crystal & symmetry & case & experiment & theory & result \\
\hline
rock-salt HfN & Fm-3m & - & - & DFT (PBEsol) & density of states within about 0.2 eV of the Fermi energy 0.300 states/eV per atom; mean carrier speed at the Fermi energy 11.01 10⁵ m/s \\
SnSiGe$_2$ & I$\bar{4}$2d, No. 122 & - & - & GFN1-xTB (tight binding) & mean atomic volume 25.2 Å³/atom \\
AlN & - & - & band gap 6.23 eV (300 K) & GW (G0W0@PBE) & calculated min. direct gap 5.498 eV \\
CdC$_6$ & P6/mmm, No. 191 & pressurized to 6 GPa & - & AM05 & calculated electronic band gap 0.00 eV \\